Calculated properties

formula	case	method	remark	strain energy with respect to the stress-free structure [meV per formula unit]	average in-plane stress (tensile positive) [GPa]
Ca$_4$Zr$_3$O$_{10}$ in the Ruddlesden-Popper structure	(001) film at +2% biaxial strain, space group Pc	LDA	not checked against measurements; the Ruddlesden-Popper cell can't hold tilts that may lower it	210.6	4.8